Within DFT-HSE06, KYZnCl6 in P312, no. 149 is found to have a computed smallest direct gap of 5.776 eV.
In2MoO6 in I-42m, no. 121 was studied in DFT-HSE06, where its computed smallest direct gap equals 4.020 eV, its shear modulus (Hill average) equals 49.88 GPa, its Young's modulus (Hill average) equals 134.9 GPa, its elastic constant C11 equals 191.4 GPa, its elastic constant C12 equals 145.9 GPa and its elastic constant C13 equals 112.3 GPa.
Within mBEEF, CdSnBr6 in R-3 is found to have a computed smallest direct gap of 1.500 eV.
C6H18N8O6S2 in P-1, no. 2 (-3.6% biaxial strain in the (001) plane, other dimensions held) was studied in rVV10, where its computed smallest direct gap equals 2.620 eV.
LiHf2N3 in P-3m1, no. 164 was studied in DD-PBE0, where its computed smallest direct gap equals 3.533 eV.
C6H9N3Se2 in P2_1, no. 4 was studied in TASK, where its computed smallest direct gap equals 1.930 eV.
Ca2AuO2Cl in R-3m, no. 166 was studied in RS-DDH, where its computed smallest direct gap equals 4.806 eV.
K5CuO2Te in P4/mmm was studied in r²SCAN+rVV10, where its computed smallest direct gap equals 1.387 eV.
Within DD-RSH-CAM, Cs2NaSbBr6 in Fm-3m, no. 225 is found to have a computed smallest direct gap of 4.354 eV.
ZnPtF6 in R-3, no. 148 was studied in DFT-r2SCAN, where its computed smallest direct gap equals 2.643 eV.
Within mTASK, Pb5SnSe6 in P-3m1, no. 164 is found to have a computed smallest direct gap of 1.157 eV.
Within DSH, alpha-niobium dioxide in I4_1/a, no. 88 (+1% biaxial strain in the (001) plane) is found to have a computed smallest direct gap of 1.699 eV.